{"formula": "Sn2Si3C2Ge3", "sg": "I-4m2", "case": "In on the Si site (next to 4 C), site fraction 1/15", "xc": "GGA-PBEsol", "substitution energy [eV]": -0.70}
{"formula": "Mo3B2", "sg": "P4/mbm", "case": "Pt substituting for Mo (12-fold site), 1 in 18", "xc": "r²SCAN", "remark": "doubtful", "substitution energy [eV]": 0.03}
{"formula": "Cd3Zn5S5Se3", "sg": "Cm", "case": "As on the Se site (next to 2 Cd and 2 Zn), site fraction 1/6", "xc": "LDA", "remark": "doubtful: it includes the strain energy of another functional's geometry", "substitution energy [eV]": 1.86}
{"formula": "RbKCuAs", "sg": "P21/m", "case": "Ca on the Rb site, site fraction 1/8", "xc": "GGA-PBEsol", "substitution energy [eV]": 0.37}
{"formula": "L12 TiPt3", "case": "Bi on the Pt site, site fraction 1/24", "xc": "optB86b-vdW", "remark": "doubtful: it includes the strain energy of another functional's geometry", "substitution energy [eV]": 3.58}
{"formula": "VTe2H", "sg": "R3m", "case": "Ti on the vanadium site, site fraction 1/13", "xc": "LDA", "remark": "doubtful: it includes the strain energy of another functional's geometry", "substitution energy [eV]": -0.78}
{"formula": "BaCu2O2", "sg": "I41/amd", "case": "Hf on the Cu site, site fraction 1/12", "xc": "LDA", "remark": "doubtful: it includes the strain energy of another functional's geometry", "substitution energy [eV]": -0.01}
{"formula": "Sn4GeSe10", "sg": "P-3m1", "case": "In on the Sn site (site 2 of 2), site fraction 1/12", "xc": "r2SCAN+D3(BJ)", "substitution energy [eV]": 0.37}